Calculated properties

With LDA, we obtain for cubic antiperovskite La₃AlN a formation energy of -0.9 eV per atom. Calculations on Ca2P (Pnnm) with HSE06 yield a formation energy of -0.9 eV per atom. With rev-vdW-DF2, we obtain for MoNi₆Al (P4/mmm) (remark: doubtful: it includes the strain energy of another functional's geometry) a formation energy of -0.3 eV per atom. Calculations on PtNiCuAl₃ (P4mm) with LDA yield a formation energy of -0.7 eV per atom.